c-boron arsenide, S_As defect, neutral, 1 unpaired electron, 1e20 defects/cm³ by r2SCAN + T-matrix and Boltzmann transport (remark: this method missed its lab check; leaves out scattering by the defect's spin or reorientation) → reduction in lattice thermal conductivity at room temperature 88 %, excess thermal resistivity at room temperature 5.2 m K/kW
4H-silicon carbide, Fe_Si defect, 4H polytype, hexagonal (h) Si site, charge +2, 2 unpaired electrons, no free-carrier scattering, 1e20 defects/cm³, averaged over directions by PBEsol (partly with r2SCAN force constants) + T-matrix and Boltzmann transport (remark: the same calculation in r2SCAN missed its lab check on dopants that give free carriers; the defect's scattering is probably a little low; leaves out scattering by the defect's spin or reorientation; from a small supercell, whose images affect the defect strongly; sensitive to a small gap between the defect's levels) → reduction in lattice thermal conductivity at room temperature 48 %, excess thermal resistivity at room temperature 2.2 m K/kW
zinc-blende indium arsenide (space group F-43m, no. 216), Mn_In defect, charge -1, 5 unpaired electrons, no free-carrier scattering, 1e20 defects/cm³ by HSE06 (partly with r2SCAN force constants) + T-matrix and Boltzmann transport (remark: the same calculation in r2SCAN missed its lab check on dopants that give free carriers; the defect's scattering is probably a little low; leaves out scattering by the defect's spin or reorientation; the change in the bonds probably reaches beyond the atoms calculated) → reduction in lattice thermal conductivity at room temperature 24 %, excess thermal resistivity at room temperature 12 m K/kW